When PdRuAs6 [Pn-3, no. 201] is calculated with first-order quasi-harmonic phonons in HSE06 (with r²SCAN's k-mesh correction), the HSE06 equilibrium volume at 300 K with phonon contributions is 19.35 Å^3/atom and the fraction of the positive contribution to thermal expansion canceled by modes with negative Grüneisen parameters at 300 K (HSE06) is 0.00 %.
When ZrTi3N4 [Cmmm] is calculated with r2SCAN, the ρ_calc is 5.94 g/cc, the energy relative to competing phases is 53 meV atom⁻¹, the cohesive energy E_c is 6.75 eV per atom and the N(E_F) is 0.42 per eV per atom.
When Sc3NaS4 [P6_3mc, no. 186] is calculated with r²SCAN+rVV10, the formation energy from the elements is -2.1 eV per atom.
We ran r2SCAN on the (102) surface of AlBeMgAgTe4 [I-4, no. 82] and found that its specific surface energy is 0.4 J/m2.
When Ta2C [R-3m, no. 166] is calculated with r²SCAN+D4, with independent particles, the k (film, λ = 248 nm) is 2.30 and the refractive index n of the film at 248 nm is 2.80.
We ran perturbation theory (r²SCAN) on Se8S [C2, no. 5] and found that its ε_∞ used in AMSET is 7.6.
We ran r²SCAN+rVV10 on Bi2MoTe2 [R-3m] and found that its shear modulus is 16 GPa and its E is 43 GPa.
When Sc4CN3 [Pm-3m, no. 221] is calculated with r²SCAN, for the best-conducting or the mean polarisation (remark: above a zero of ε1 at 1.40 eV that is too damped to count), the lowest plasmon energy for the most conductive or the average polarisation is 12.65 eV.